First-principles data

free-standing ZrO<sub>2</sub> slab (parent phase: polar orthorhombic Pca21, orientation: (011), cation layers: 8), polar axis ∥ c, double-sided H<sub>2</sub>O adsorption at 4 per 38 Å² per face
functional: r²SCAN+rVV10
remark: not checked against measurements
average bond length d<sub>avg</sub> in cation layer 1 counted from the face on the positive side of the polarization: 2.132 Å
average bond length d<sub>avg</sub> in cation layer 2 counted from the face on the positive side of the polarization: 2.147 Å
average bond length d<sub>avg</sub> in cation layer 3 counted from the face on the positive side of the polarization: 2.136 Å
average bond length d<sub>avg</sub> in cation layer 4 counted from the face on the positive side of the polarization: 2.134 Å
average bond length d<sub>avg</sub> in cation layer 5 counted from the face on the positive side of the polarization: 2.131 Å
average bond length d<sub>avg</sub> in cation layer 6 counted from the face on the positive side of the polarization: 2.138 Å

gaseous RhF2(OH), name: difluoro(hydroxo)rhodium
functional: ωB97X-D3(BJ)
centre-to-ligand Rh–F distance: 1.836 Å
r(Rh-O): 1.843 Å
∠F–Rh–F: 161 °
minimum F-Rh-O angle: 99 °
θ<sub>max</sub>(F–Rh–O): 100 °